Simulation summary

Crystal; Case; Theory; Remark; Bond cleavage energy at 0 K [eV]
gas-phase dissociation SiEtCl3 → SiCl3 + C2H5; -; PBE0-D3(BJ)//ωB97X-D3(BJ); not checked against measurements; 3.70
the gas-phase dissociation MoO2EtCl → MoO2Et + Cl; -; ωB97M-V//ωB97X-D3(BJ); not checked against measurements; 4.22
MnCl(CO) → Mn(CO) + Cl (gas phase); -; r2SCAN-D4//ωB97X-D3(BJ); "not checked against measurements; a ligand is only loosely held, with no true bond"; 5.05
FeOBr → FeO + Br (gas phase); -; B2GP-PLYP-D3(BJ)//ωB97X-D3(BJ); "not checked against measurements; the double hybrid and the other functionals disagree"; 4.11
IF6 → IF5 + F (gas phase); -; B2GP-PLYP-D3(BJ)//ωB97X-D3(BJ); not checked against measurements; 0.94
bond scission in a free W(CO)5 molecule to form W(CO)4 and CO; -; PBE0-D3(BJ)//ωB97X-D3(BJ); not checked against measurements; 2.02
gas-phase dissociation BCl2(OMe) → BCl(OMe) + Cl; -; CCSD(T)//ωB97X-D3(BJ); not checked against measurements; 5.13
gas-phase XeF homolysis to Xe and F; -; ωB97M-V//ωB97X-D3(BJ); not checked against measurements; 0.28
gas-phase dissociation Mo(O)EtCl → MoEtCl + O; -; PBE0-D3(BJ)//ωB97X-D3(BJ); "not checked against measurements; a ground state's spin is unsure"; 5.99
gas-phase dissociation 1,4-C6H4F2 → C6H3F2 (SMILES Fc1[c]cc(F)cc1) + H; parent molecule: 1,4-difluorobenzene; ωB97M-V//ωB97X-D3(BJ); not checked against measurements; 4.96
bond scission in a free Co(CO)(NO)(N2) molecule to form Co(CO)(N2) and NO; -; r2SCAN-D4//ωB97X-D3(BJ); "not checked against measurements; the double hybrid and the other functionals disagree"; 2.21
bond scission in a free As(SiH3)3 molecule to form As(SiH3)2 and SiH3; -; CCSD(T)//ωB97X-D3(BJ); not checked against measurements; 2.84
gas-phase dissociation HfCpH → HfCp + H; -; CCSD(T)//ωB97X-D3(BJ); "not checked against measurements; a ground state's spin is unsure; a structure keeps a stray imaginary mode; spin-contaminated"; 2.94
gas-phase dissociation PH(iPr) → P(iPr) + H; -; r2SCAN-D4//ωB97X-D3(BJ); not checked against measurements; 3.18
gas-phase dissociation CoMe → Co + CH3; -; r2SCAN-D4//ωB97X-D3(BJ); "not checked against measurements; the double hybrid and the other functionals disagree"; 2.36
the gas-phase dissociation GaF(OH) → Ga(OH) + F; -; B2GP-PLYP-D3(BJ)//ωB97X-D3(BJ); not checked against measurements; 3.21